[r2SCAN+rVV10] Rb2KNpCl6 (P21/c): net magnetic moment = 0.40 μB/atom
[r²SCAN] Ti₂Ni₄Ga₃ (C2/m): interband ε2 (0.5 eV) = 67, interband ε2 (0.75 eV) = 38, interband ε2 (1 eV) = 18, interband ε2 (1.25 eV) = 17, interband ε2 (1.5 eV) = 19, interband ε2 (2 eV) = 20